First-principles data

WC-type tungsten mononitride, (11-20) facet, 8.5 Å slab / PET-OMAD-S (machine-learned potential) / specific surface energy: 1.86 J/m²
tetragonal cobalt disilicide (CoSi2) (P4/mmm, tetragonal), (110) facet, 7.6 Å slab / PBEsol / specific surface energy: 1.35 J/m²
CoNi2Si6 (I4/mmm), (100) surface, 7.6 Å film / r2SCAN (remark: doubtful: it includes the strain energy of another functional's geometry) / specific surface energy: 1.60 J/m²
tetragonal VTaC2 (P4/mmm, tetragonal), (110) facet, 8.6 Å slab / WC (remark: doubtful: it includes the strain energy of another functional's geometry) / specific surface energy: 1.59 J/m²
cubic PdAl2 (Fm-3m, cubic), (111) facet, 6.9 Å slab / LDA (VWN) (remark: doubtful: it includes the strain energy of another functional's geometry) / specific surface energy: 1.28 J/m²
rutile titanium dioxide, (100) facet, 11.6 Å slab / SevenNet-0+D3(BJ) (machine-learned potential) / specific surface energy: 1.03 J/m² [experimental value: TiO2 (rutile, P42/mnm): mean surface energy 2.2 J/m² (anhydrous surface)]
trigonal C7Si (P3m1, trigonal), (11-20) facet, 6.6 Å slab / non-SCC DFTB+LJ (tight binding) / specific surface energy: 1.88 J/m²
monoclinic TiNbGe2Si2 (C2, monoclinic), (100) facet, 4.3 Å slab / PBE (remark: doubtful: it includes the strain energy of another functional's geometry) / specific surface energy: 1.41 J/m²
rhombohedral AuInSn (R-3m, rhombohedral), (0001) facet, 15.3 Å slab / r2SCAN / specific surface energy: 0.41 J/m²
Ni3Si (Pm-3m), (111) surface, 4.0 Å film / PET-OMat-S (machine-learned potential) / specific surface energy: 1.83 J/m²
rhombohedral LiYS2 (R-3m, rhombohedral), (11-20) facet, 3.9 Å slab / PBEsol / specific surface energy: 0.78 J/m²
Ti4AgCu (P4/mmm), (110) surface, 6.2 Å film / CHGNet 0.3.0 (machine-learned potential) / specific surface energy: 1.15 J/m²
monoclinic Ti3Cr2N5 (C2/m, monoclinic), (100) facet, 4.3 Å slab / PET-OMat-S (machine-learned potential) / specific surface energy: 2.32 J/m²
orthorhombic BaAg2TiSe4 (I222, orthorhombic), (001) facet, 4.2 Å slab / CHGNet 0.3.0+D3(BJ) (machine-learned potential) / specific surface energy: 0.43 J/m²
orthorhombic HfPtGe2 (Pmn21, orthorhombic), (100) facet, 7.7 Å slab / PBEsol (remark: doubtful: it includes the strain energy of another functional's geometry) / specific surface energy: 1.58 J/m²
beta-tungsten diphosphide, (010) facet, 5.6 Å slab / PBEsol / specific surface energy: 1.65 J/m²
In4P3As (Cm), (010) surface, 10.5 Å film / r2SCAN / specific surface energy: 0.60 J/m²
hexagonal NiSe (P63/mmc), (10-10) surface, 12.6 Å film / PET-OMat-S (machine-learned potential) / specific surface energy: 0.45 J/m²
B2 CoGa, (110) facet, 12.2 Å slab / MACE-MPA-0 (machine-learned potential) / specific surface energy: 1.49 J/m²
2H-copper aluminum oxide, (11-20) facet, 7.1 Å slab / LDA (remark: doubtful: it includes the strain energy of another functional's geometry) / specific surface energy: 1.68 J/m²
rock-salt LiCl (Fm-3m), (110) surface, 5.4 Å film / LDA / specific surface energy: 0.52 J/m²
zinc-blende cadmium oxide, (110) facet, 5.4 Å slab / LDA (remark: doubtful: it includes the strain energy of another functional's geometry) / specific surface energy: 1.14 J/m² [experimental value: CdO (Fm-3m): mean surface energy 0.5 J/m² (rough surface enthalpy from heat of dissolution of powder, heat of solution calorimetry)]
trigonal GaAlNP (P3m1, trigonal), (11-20) facet, 7.1 Å slab / LDA (remark: doubtful: it includes the strain energy of another functional's geometry) / specific surface energy: 0.61 J/m²
FeRu (P4/mmm), (110) surface, 3.6 Å film / MACE-MPA-0 (machine-learned potential) / specific surface energy: 2.15 J/m²
zinc-blende gallium phosphide (F-43m, cubic), (110) facet, 11.5 Å slab / PBE+D4 / specific surface energy: 1.10 J/m² [experimental value: surface energy 1.9 J/m² (zinc-blende, (110) face)]
trigonal In2NP (P3m1, trigonal), (11-20) facet, 7.6 Å slab / PET-MAD-S 1.6 (machine-learned potential) / specific surface energy: 0.52 J/m²
TiTaRu2 (P4/mmm), (110) surface, 6.6 Å film / PBE / specific surface energy: 2.30 J/m²
rock-salt AgCl (Fm-3m), (001) surface, 10.9 Å film / r2SCAN (remark: doubtful: it includes the strain energy of another functional's geometry) / specific surface energy: 0.19 J/m²
rhombohedral InGaNSb (R3m, rhombohedral), (11-20) facet, 9.7 Å slab / r2SCAN+D3(BJ) (remark: doubtful: it includes the strain energy of another functional's geometry) / specific surface energy: 0.44 J/m²
monoclinic Ni2GeSi (P21/m, monoclinic), (001) facet, 11.5 Å slab / r2SCAN (remark: doubtful: it includes the strain energy of another functional's geometry) / specific surface energy: 1.55 J/m²
orthorhombic LiC (Immm, orthorhombic), (100) facet, 7.3 Å slab / LDA (remark: doubtful: it includes the strain energy of another functional's geometry) / specific surface energy: 0.60 J/m²
monoclinic BaAu2PbO4 (C2/m, monoclinic), (010) facet, 9.5 Å slab / MACE-MPA-0 (machine-learned potential) / specific surface energy: 0.34 J/m²